Simulation summary

## a-GaZnO (Ga:Zn = 1:5), Zn atom (bonded to 4 O at 1.94 to 2.05 Å), quenched, defect-free, sample ID 3
HSE06 on r2SCAN geometries results
remark: such values missed their lab check; a learned potential made the glass
electric quadrupole interaction constant C_Q(⁶⁷Zn): -14.9 MHz

## a-InZnO (In:Zn = 1:5), Zn atom (bonded to 4 O; 3.56 Å from the defect) at an O vacancy with one H 2.6 Å away (charge +1; as H on metal; the missing O was bonded to 1 In and 3 Zn; the metals nearest to the vacant site are Zn at 2.4 Å, Zn at 2.6 Å, Zn at 2.7 Å, In at 2.9 Å and Zn at 3.1 Å)
r²SCAN results
remark: such values missed their lab check; a learned potential made the glass; includes a lasting rearrangement of the glass
electric quadrupole interaction constant C_Q(⁶⁷Zn): 14.2 MHz
electric field gradient asymmetry parameter: 0.29

## a-InZnO (In:Zn = 1:2), Zn atom (bonded to 4 O; 3.79 Å from the defect) at interstitial H (charge -1; as H on metal; nearest metals Zn at 1.8 Å, In at 2.0 Å, Zn at 2.8 Å, Zn at 3.0 Å and In at 3.0 Å)
LAK on r2SCAN geometries results
remark: such values missed their lab check; a learned potential made the glass; usually not the lowest form at this charge
electric quadrupole interaction constant C_Q(⁶⁷Zn): -12.9 MHz

## a-InZnO (In:Zn = 1:3), Zn atom (bonded to 4 O at 1.98 to 2.04 Å), quenched, defect-free, sample ID 5
HSE06 on r2SCAN geometries results
remark: such values missed their lab check; a learned potential made the glass; the sign means little, as η is near 1
electric quadrupole interaction constant C_Q(⁶⁷Zn): -15.8 MHz